Formula & System & Method & Remark & Result \\
\hline
the reaction Mo(PhMe)* → Mo(cyclo[C(CH2)CHCHCHCHCH])* + H* on Mo(110) & - & RPBE//rev-vdW-DF2 & this method puts whole depositions too far uphill & reaction energy (each species adsorbed separately) -0.58 eV \\
clean Ru(0001) & reaction HfCpCl3 → Hf(C5H5)Cl2* + Cl* (HfCpCl3 = trichloro(cyclopentadienyl)hafnium) at a full inhibitor layer of acetylacetone (enol) (bound by Hacac → C5H7O2* + ½ H2; 2.5 per nm²), 1.57 nm² cell & r2SCAN+rVV10 & not checked against measurements; the inhibitors move aside, over an unknown barrier & reaction energy (from the separated reactants to the adsorbed products) -0.28 eV \\
α-cristobalite SiO$_{2}$(101) with 4.9 single Si-OH groups per nm² & reaction O-Hf(NEt2)3* + O → O-Hf(NEt2)2(NEtCHMe)* + OH (hydrogen abstraction by a radical; following O-H* + Hf(NEt2)4 → O-Hf(NEt2)3* + HNEt2; the grafted Hf is bonded to one O and one OH of the surface), 1.63 nm² cell & r2SCAN+rVV10 & not checked against measurements & reaction energy (from the separated reactants to the separated products) -0.81 eV \\
amorphous HfO2 with 6.7 OH per nm² & reaction [C4H10O3P]H* + HfCl4 → [C4H10O3P]HfCl3* + HCl at a full inhibitor layer of butylphosphonic acid (bound by BuPO3H2 + OH* → PC4H10O3* + H2O; 3.3 per nm²), 1.19 nm² cell & HSE06-D3(BJ)//r2SCAN+rVV10 & not checked against measurements; one patch of a glass that a learned potential made; the separated products may be too high & reaction energy (from the separated reactants to the separated products) -0.82 eV \\
the reaction Si(CH3)2(OC(CF3)(CHC(CF3)(O)))* → hfac* + Si(CH3)2* on Ir(111) & hfac: hexafluoroacetylacetonate & r2SCAN+rVV10//rev-vdW-DF2 & not checked against measurements & reaction energy (each species adsorbed separately) 0.25 eV \\
clean W(110) & reaction SiH(NMe2)3 → Si(NMe2)3* + H* (SiH(NMe2)3 = tris(dimethylamino)silane) at a full inhibitor layer of (dimethylamino)trimethylsilane (bound by SiMe3(NMe2) → SiC5H14N* + ½ H2; 2.0 per nm²), 1.48 nm² cell & r2SCAN+rVV10 & not checked against measurements; a product has no bond to the surface, and might desorb; other bonds change too & reaction energy (from the separated reactants to the adsorbed products) -2.25 eV \\
H-transfer step from adsorbed N$_{2}$H$_{4}$ to the Rh(111) surface, N$_{2}$H$_{4}$* → NH$_{2}$NH* + H* & - & optB88-vdW//rev-vdW-DF2 & not checked against measurements & reaction energy (each species adsorbed separately) -0.35 eV \\
CH$_{2}$NH$_{2}$* → CHNH$_{2}$* + H* on the Si-terminated (10$\bar{1}$1) surface of hexagonal MoSi$_{2}$ & - & optB88-vdW//rev-vdW-DF2 & not checked against measurements; the surface itself rearranges & reaction energy (each species adsorbed separately) 0.17 eV \\